[DFT-PBE] (001) rocksalt SnTe surface [Fm-3m], 12.6 Å film: computed minimum direct energy gap = 0.382 eV [lab value: bulk SnTe (Fm-3m): band gap = 0.3 eV (0 K)]
[DFT-r2SCAN] η-TiNi3 [P63/mmc], (0001) surface, 10.3 Å film (remark: doubtful): density of electronic states g(E) within roughly 0.2 eV on either side of the Fermi level = 0.517 states/eV per atom
[DFT-PBEsol] AuCsI2Cl [I4/mmm] (remark: doubtful: the cell and its end members may not have kept one structure): formation energy referenced to the I4/mmm phases of CsAuCl3 and CsAuI3 = 1.745 meV per atom
[DFT-PBEsol] MoN [I4/mmm] (remark: doubtful: it includes the strain energy of another functional's geometry): formation energy = -0.27 eV atom⁻¹ [lab value: MoN (phase not stated): formation enthalpy = -17 kcal/mol]